First-principles data

| crystal | symmetry | method | result |
|---|---|---|---|
| tetragonal ScCu2Zn2 intermetallic | I4/mmm | DFT (r2SCAN) | V_zz at the Sc nucleus 3.56 ×10²¹ V/m²; asymmetry parameter η of the Sc EFG tensor 0.00; abs(C_Q) for Sc 18.9 MHz; highest Sc NQR frequency 4.05 MHz; V_zz at the Cu nucleus -3.88 ×10²¹ V/m²; asymmetry parameter η of the Cu EFG tensor 0.00 |
| MnNi5As | P4/mmm | DFT (r2SCAN) | V_zz at the Mn nucleus -0.65 ×10²¹ V/m²; asymmetry parameter η of the Mn EFG tensor 0.00; abs(C_Q) for Mn 5.15 MHz; highest Mn NQR frequency 1.54 MHz; V_zz at the As nucleus 3.25 ×10²¹ V/m²; asymmetry parameter η of the As EFG tensor 0.00 |
| monoclinic Fe2Ba2P2N | C2/m | DFT (r2SCAN) | V_zz at the Ba nucleus -1.30 ×10²¹ V/m²; asymmetry parameter η of the Ba EFG tensor 0.43; abs(C_Q) for Ba 7.40 MHz; highest Ba NQR frequency 3.82 MHz; V_zz at the Fe nucleus 3.17 ×10²¹ V/m²; asymmetry parameter η of the Fe EFG tensor 0.48 |
| RbTl(SeH)2 | I4/m | r2SCAN+rVV10 | V_zz at the H nucleus 1.50 ×10²¹ V/m²; asymmetry parameter η of the H EFG tensor 0.01; abs(C_Q) for H 0.103 MHz; highest H NQR frequency 0.078 MHz; V_zz at the Se nucleus 36.4 ×10²¹ V/m²; asymmetry parameter η of the Se EFG tensor 0.03 |
| tetragonal nickel rhodium tin boride Ni2Rh4Sn2B | I4/mmm | DFT (r2SCAN) | V_zz at the Sn nucleus -3.68 ×10²¹ V/m²; asymmetry parameter η of the Sn EFG tensor 0.00; V_zz at the B nucleus 0.33 ×10²¹ V/m²; asymmetry parameter η of the B EFG tensor 0.00; abs(C_Q) for B 0.326 MHz; highest B NQR frequency 0.163 MHz |
| Sr2MnGaO5 | Ima2 | r2SCAN+U | V_zz at the Sr nucleus -4.08 ×10²¹ V/m²; asymmetry parameter η of the Sr EFG tensor 0.71; abs(C_Q) for Sr 30.1 MHz; highest Sr NQR frequency 4.80 MHz; V_zz at the Mn nucleus -0.73 ×10²¹ V/m²; asymmetry parameter η of the Mn EFG tensor 0.07 |
| Th3PN3 | R-3 | DFT (r2SCAN) | V_zz at the N nucleus 0.95 ×10²¹ V/m²; asymmetry parameter η of the N EFG tensor 0.67; abs(C_Q) for N 0.468 MHz; highest N NQR frequency 0.430 MHz |
| rhombohedral Mg3Ag4Al intermetallic | R-3m | DFT (r2SCAN) | V_zz at the Al nucleus 0.09 ×10²¹ V/m²; asymmetry parameter η of the Al EFG tensor 0.00; abs(C_Q) for Al 0.323 MHz; highest Al NQR frequency 0.097 MHz |
| monoclinic nitrosyl chloride (NOCl) | P21/c | r2SCAN+rVV10 | V_zz at the N nucleus -11.2 ×10²¹ V/m²; asymmetry parameter η of the N EFG tensor 0.11; abs(C_Q) for N 5.54 MHz; highest N NQR frequency 4.30 MHz; V_zz at the Cl nucleus -11.5 ×10²¹ V/m²; asymmetry parameter η of the Cl EFG tensor 0.75 |
| monoclinic MgPd2Zn2 intermetallic | C2/m | DFT (r2SCAN) | V_zz at the Mg nucleus 1.49 ×10²¹ V/m²; asymmetry parameter η of the Mg EFG tensor 0.15; abs(C_Q) for Mg 7.17 MHz; highest Mg NQR frequency 2.14 MHz; V_zz at the Pd nucleus -6.96 ×10²¹ V/m²; asymmetry parameter η of the Pd EFG tensor 0.05 |
| orthorhombic strontium aluminum selenide SrAl2Se4 | Cccm | r2SCAN+rVV10 | V_zz at the Sr nucleus 2.88 ×10²¹ V/m²; asymmetry parameter η of the Sr EFG tensor 0.41; abs(C_Q) for Sr 21.2 MHz; highest Sr NQR frequency 3.49 MHz; V_zz at the Al nucleus -0.85 ×10²¹ V/m²; asymmetry parameter η of the Al EFG tensor 0.30 |
| tetragonal WPd12Al3 intermetallic | P4/mmm | DFT (r2SCAN) | V_zz at the W nucleus 4.13 ×10²¹ V/m²; asymmetry parameter η of the W EFG tensor 0.00 |